Calculated properties

cubic Tl$_2$TiCl$_6$ (Fm$\bar{3}$m, #225)
functional: DD-r2SCANH with spin-orbit coupling
excess of the smallest direct bandgap over the fundamental bandgap at the DD-r2SCANH level: 0.25 eV

orthorhombic CsLu$_3$O$_5$ (Pnma, #62)
functional: DD-r2SCANH with spin-orbit coupling
excess of the smallest direct bandgap over the fundamental bandgap at the DD-r2SCANH level: 0.00 eV

MnLa2H7 (R-3m, no. 166)
functional: DD-r2SCANH with spin-orbit coupling
excess of the smallest direct bandgap over the fundamental bandgap at the DD-r2SCANH level: 0.15 eV

orthorhombic Rb$_2$Pt$_3$Se$_4$ (Fmmm, #69)
functional: DD-r2SCANH with spin-orbit coupling
excess of the smallest direct bandgap over the fundamental bandgap at the DD-r2SCANH level: 0.19 eV

Y4CO2Se2 (R-3m)
functional: DD-r2SCANH with spin-orbit coupling
excess of the smallest direct bandgap over the fundamental bandgap at the DD-r2SCANH level: 0.35 eV

Cs2PtF6 (P-3m1)
functional: DD-r2SCANH with spin-orbit coupling
excess of the smallest direct bandgap over the fundamental bandgap at the DD-r2SCANH level: 0.01 eV

beta-calcium tetraborate
functional: DD-r2SCANH
excess of the smallest direct bandgap over the fundamental bandgap at the DD-r2SCANH level: 0.34 eV

rhombohedral CsAs$_4$O$_6$Cl (R$\bar{3}$m, #166)
functional: DD-r2SCANH with spin-orbit coupling
excess of the smallest direct bandgap over the fundamental bandgap at the DD-r2SCANH level: 0.09 eV

Cs3Au3SbAs (R3m)
functional: DD-r2SCANH with spin-orbit coupling
excess of the smallest direct bandgap over the fundamental bandgap at the DD-r2SCANH level: 0.20 eV

Li2ZnSiO4 (Pmn21)
functional: DD-r2SCANH with spin-orbit coupling
excess of the smallest direct bandgap over the fundamental bandgap at the DD-r2SCANH level: 0.04 eV

KTaF6 (Fm-3m)
functional: DD-r2SCANH with spin-orbit coupling
excess of the smallest direct bandgap over the fundamental bandgap at the DD-r2SCANH level: 0.00 eV

cubic CsBePO$_4$ (cesium beryllium phosphate) (F$\bar{4}$3m, #216)
functional: DD-r2SCANH with spin-orbit coupling
excess of the smallest direct bandgap over the fundamental bandgap at the DD-r2SCANH level: 0.00 eV